DFT results

Calculations on the gas-phase dissociative ionization e⁻ + TaCl(OMe) → Ta(OMe) + Cl⁺ + 2 e⁻ with r2SCAN-D4//ωB97X-D3(BJ) (remark: not checked against measurements; a ground state's spin is unsure) yield a thermochemical threshold energy at 0 K of 18.74 eV.